Calculated properties

AlBAs$_2$ [I2$_1$2$_1$2$_1$] (-1% [001] uniaxial strain) was studied in r2SCAN, where its longest distance from As to its first shell of neighbours equals 2.141 Å and its mean transverse strain equals 0.276 %.
In$_5$Sb$_4$Bi [Imm2] (+0.75% biaxial strain parallel to (001)) was studied in PBEsol, where its longest distance from In to its first shell of neighbours equals 2.904 Å and its strain normal to the (001) plane equals -0.877 %.
Within r2SCAN, Al4PAs3 [Amm2] is found to have a volume of 22.2 Å³/atom.
ScV2N2Br [P-6m2] was studied in PBEsol, where its elastic constant C33 equals 415.8 GPa, its elastic constant C44 equals 31.11 GPa, its Poisson's ratio (Hill average) equals 0.313, its longitudinal speed of sound in a polycrystal equals 6.783 km/s, its transverse speed of sound in a polycrystal equals 3.537 km/s and its elastic Debye temperature equals 506.2 K.